Simulation summary

rhombohedral Hg4CdMg2S7 (R3m), (0001)-plane biaxial strain: +1% by PBEsol (remark: without LO-TO splitting) -> ω_max(Γ) 365 cm^-1
monoclinic In4As2NP (Cm) by BEEF-vdW (remark: without LO-TO splitting) -> ω_max(Γ) 416 cm^-1
orthorhombic SnGe8Si3 (Pmm2) by v2-sregTM (remark: doubtful: the gap is so narrow that the bands may be inverted) -> CBM effective mass 0.28 m0
monoclinic ZnGePSb (Cc) by mTASK (remark: doubtful) -> CBM effective mass 0.19 m0